First-principles data

compound; case; method; remark; ground-state IAO charge of Ga [e]
amorphous Al2O3 on amorphous InGaZnO4; "Ga atom (bonded to 4 O at 1.80 to 2.01 Å and 1 F at 2.04 Å; bonded to the added F; 5.3 Å into the amorphous InGaZnO4 from the interface) at an O vacancy with added F (charge +1; 6.3 Å into the amorphous InGaZnO4 from the interface) in a stack"; HSE06 hybrid DFT; one small model of the interface; 1.08